Simulation summary

Q: What does DD-RSH-CAM give for interstitial N in ordered Hf$_{0.5}$Zr$_{0.5}$O$_{2}$ (P2$_{1}$, No. 4) (alloy with ordered site occupancies)?
A: The nearest-neighbour N–O distance, charge state +3 is 1.38 Å, the nearest-neighbour N–O distance, charge state +1 is 1.38 Å, the nearest-neighbour N–O distance, charge state 0 is 1.34 Å, the nearest-neighbour N–O distance, charge state -1 is 1.44 Å and the nearest-neighbour N–Zr distance, charge state -3 is 2.05 Å.